Simulation summary

crystal  symmetry  functional  magnetic moment per atom [μB per atom]
Ca2HgSb2  Cmc21  DFT-HSE06  0.00